Simulation summary

According to DFT-PBEsol, PbHgTe$_{2}$ (space group P3m1) has a density of 6.916 g/cc, a mean nearest-neighbor separation of 2.887 Å, a lattice parameter a of 4.585 Å, a unit cell dimension c of 8.745 Å and a mean Pb-site bond distance (CN = 4) of 3.145 Å.

At the DFT-PBE level, Si5C3 (space group P-43m) (-1.5% biaxial strain in the (001) plane) shows a density of 2.931 g/cc, a mean nearest-neighbor separation of 1.986 Å, a minimum distance from C to its nearest neighbors of 1.957 Å, a first-shell C bond distance (max.) of 1.964 Å and a relative change in the (001) interplanar spacing of 1.094 %.

According to DFT-PBEsol, Ni$_{3}$Si (space group Fm$\bar{3}$m) has a density of 8.106 g/cc, a mean nearest-neighbor separation of 2.386 Å, a lattice parameter a of 5.510 Å and a mean Ni-site bond distance (CN = 8) of 2.386 Å. In experiments on Ni3Si (Pm-3m), the density is 7.87 g/cm³.

According to DFT-PBEsol, PbBeSSe (space group Pmm2) has a density of 5.792 g/cc, a mean nearest-neighbor separation of 2.408 Å, a lattice parameter a of 3.740 Å, a unit cell dimension b of 5.221 Å, a unit cell dimension c of 4.805 Å and a mean Be-site bond distance (CN = 2) of 2.055 Å.

At the DFT-PBEsol level, MgGeP$_{2}$ (space group Pna2$_{1}$) shows a density of 2.998 g/cc, a mean nearest-neighbor separation of 2.369 Å, a lattice parameter a of 6.727 Å, a unit cell dimension b of 8.104 Å, a unit cell dimension c of 6.458 Å and a mean P-site bond distance (CN = 4) of 2.432 Å. When MgGeP2 (sphalerite, F-43m) is measured, the density is 2.92 g/cm³ (298 K, X-ray).

According to DFT (LDA), Cu2TaN2Br (space group P-6m2) has a density of 9.184 g/cc, a mean nearest-neighbor separation of 2.109 Å, a lattice parameter a of 3.075 Å, a unit cell dimension c of 9.185 Å and a mean Ta-site bond distance (CN = 6) of 2.169 Å.

At the DFT-r2SCAN level, HfGeSi (space group F222) shows a density of 9.214 g/cc, a mean nearest-neighbor separation of 2.667 Å, a lattice parameter a of 5.117 Å, a unit cell dimension b of 8.754 Å, a unit cell dimension c of 8.987 Å and a mean Hf-site bond distance (CN = 10) of 2.846 Å.

At the DFT-PBEsol level, La$_{2}$AgPbSi$_{2}$ (space group Imm2) shows a density of 7.351 g/cc, a mean nearest-neighbor separation of 2.734 Å, a lattice parameter a of 4.351 Å, a unit cell dimension b of 4.423 Å, a unit cell dimension c of 15.24 Å and a mean Ag-site bond distance (CN = 3) of 2.430 Å.

At the r2SCAN+D3(BJ) level, SnTaS4 (space group P3m1) shows a density of 5.556 g/cc, a mean nearest-neighbor separation of 2.512 Å, a lattice parameter a of 3.517 Å, a unit cell dimension c of 11.94 Å and a mean Ta-site bond distance (CN = 6) of 2.495 Å.

According to DFT-PBEsol, rock-salt GdN (-3% equibiaxial strain in (001)) has a density of 9.966 g/cc, a mean nearest-neighbor separation of 2.389 Å, a minimum distance from N to its nearest neighbors of 2.389 Å, a first-shell N bond distance (max.) of 2.501 Å and a relative change in the (001) interplanar spacing of 1.559 %. As measured, unstrained GdN (Fm-3m) has a density of 9.103 g/cm³ (X-ray).

At the DFT-PBE level, Ag$_{3}$BrI$_{2}$ (space group P$\bar{3}$m1) shows a density of 6.530 g/cc, a mean nearest-neighbor separation of 3.016 Å, a lattice parameter a of 4.302 Å, a unit cell dimension c of 10.43 Å and a mean Ag-site bond distance (CN = 6) of 3.032 Å.

At the PBE+D3(BJ) level, ReMo$_{3}$SSe$_{7}$ (space group P3m1) shows a density of 7.645 g/cc, a mean nearest-neighbor separation of 2.505 Å, a lattice parameter a of 3.248 Å, a unit cell dimension c of 25.17 Å and a mean Re-site bond distance (CN = 6) of 2.524 Å.